DFT results

r2SCAN predicts that intergranular diffusion of silicon along the Σ3(111)[1-10] symmetrical tilt boundary of bcc tungsten (remark: this method missed its lab check) has a migration energy of the Si interstitial or interstitialcy along [1-10] of 2.43 eV and a migration energy of the Si interstitial or interstitialcy along [11-2] of 2.43 eV.
r2SCAN predicts that Si diffusion along the Σ = 5 symmetrical [001] tilt boundary on the (210) plane in body-centred cubic Mo (remark: this method missed its lab check; may depend on the cell's width) has a migration energy of the Si interstitial or interstitialcy along [1-20] of 2.29 eV.